DFT results

crystal & space group & system & method & remark & substitution energy E_sub [eV] \\
\hline
B3BiAsSb & P3m1 & Si substituting for As, 1 in 4 & SevenNet-l3i5 (machine-learned potential) & - & 0.6 \\
hexagonal boron nitride & P6̄m2 & N-site S (site 2 of 2), 1 out of 18 & rev-vdW-DF2 & - & 5.3 \\
B2 CuSc & - & Sc-site Ta, 1 out of 16 & r2SCAN meta-GGA & - & 1.3 \\
hexagonal SSeW & P6̄m2 & Se-site Te (site 2 of 2), 1 out of 16 & PBE+D3(BJ) & - & 1.0 \\
trigonal AlBN₂ & P3m1 & Al-site Si (site 1 of 2), 1 in every 8, with -2% equibiaxial strain parallel to (0001) in the ordered crystal's frame & DFT (PBEsol) & - & 1.9 \\
rhombohedral C₂HfZr & R3̄m & Hf-site Mo, 1 out of 7 & DFT (PBE) & - & 2.0 \\
monoclinic Bi₄S₃Te₃ & Cm & S-site Se (site 1 of 3), 1 out of 9 & PBE+D3 & doubtful: it includes the strain energy of another functional's geometry & 0.1 \\
tetragonal Al₃In & I4/mmm & Al-site Cd (site 2 of 2), 1 out of 24 & PET-MAD-S 1.6 (machine-learned potential) & - & 0.1 \\
cubic AgLi₂Sn & F4̄3m & Ag-site Au, 1 out of 8 & r2SCAN meta-GGA & - & -0.7 \\
wurtzite GaN & P63mc & W substituting for Ga, under +0.75% of biaxial strain in the (0001) plane, 1 in 18 & r2SCAN meta-GGA & doubtful: it includes the strain energy of another functional's geometry & 4.3 \\
Mg3Au & P63/mmc & Cu substituting for Au, 1 in 8 & PET-OMAD-S (machine-learned potential) & - & 1.5 \\
NiCuAl & P3m1 & Zn substituting for Ni, 1 in 9 & MACE-MPA-0 (machine-learned potential) & - & 0.0 \\
tetragonal HgTe₅Zn₄ & I4̄ & Hg-site Cd, 1 out of 4 & DFT-LDA & doubtful: it includes the strain energy of another functional's geometry & -0.2 \\
fcc silver & - & substitutional Zn atom, 1 out of 27 & WC & doubtful: it includes the strain energy of another functional's geometry & -0.3 \\
monoclinic GePt₂Si & Pm & Ge-site Al (site 4 of 4), 1 out of 8 & PET-MAD-S 1.6 (machine-learned potential) & - & -1.3 \\
MoO₄W & - & Mo-site Cr in a sheet, 1 out of 6 & DFT (PBEsol) & doubtful & 0.6 \\